Simulation summary

| Compound | Symmetry | System | Theory | Result |
|---|---|---|---|---|
| 4H-SiC | P63mc | Cl on C's site next to interstitial F, 4H polytype, charge -1, spin 1/2, on the hexagonal site of C, about C1 symmetry, nucleus: C with 4 Si at 1.84 to 1.89 Å, 1.84 Å from the atom with the most spin | HSE06 hybrid DFT | isotropic ¹³C hyperfine coupling a 22.6 MHz; axial ¹³C hyperfine coupling b (A∥ = a + 2b) 2.45 MHz; net spin on the atom (in its Voronoi cell) 0.030 electrons; net s spin on the atom (in its PAW sphere) 0.003 electrons; net p spin on the atom (in its PAW sphere) 0.006 electrons |
| C | Fd-3m | Al on C's site next to a vacancy of C, charge -1, spin 1, about D3d symmetry, nucleus: C with 4 C at 1.52 to 1.55 Å, 1.52 Å from the atom with the most spin, mean of 6 alike | PBEsol on HSE06 geometries | isotropic ¹³C hyperfine coupling a -3.31 MHz; axial ¹³C hyperfine coupling b (A∥ = a + 2b) 0.44 MHz; net spin on the atom (in its Voronoi cell) 0.001 electrons |